Simulation summary

ScInN2 (P4/mmm) by mBJ -> calculated direct band gap 2.066 eV
Bi2S3, two-dimensional (2D) nanosheet by HSE06@PBE -> calculated direct band gap 2.042 eV
WMoSe4, two-dimensional (2D) nanosheet, +2.25% uniaxial strain along the shortest lattice vector by HSE06 hybrid DFT -> calculated direct band gap 2.026 eV
Ge4SSe2Te (Pm) by HSE06@PBE -> calculated direct band gap 1.096 eV